DFT results

- Fe2PtPdNi2 (space group P4/mmm, #123), (101)-oriented surface, 10.2 Å thick film: r2SCAN+rVV10 theoretical band-gap energy 0.0 eV
- YbHg2 (space group P6/mmm, #191), (10-11)-oriented surface, 10.6 Å thick film: GAM work function Φ 3.4 eV
- Hf2CN (space group I41/amd, #141), O substituting for N, 1 out of 8: r2SCAN+D3(BJ) (remark: doubtful: it includes the strain energy of another functional's geometry) ΔE_sub -1.4 eV
- Pd5Au4Ag2 (space group P-1, #2), (010)-oriented surface, 14.5 Å thick film: r2SCAN+SOC work function Φ 5.0 eV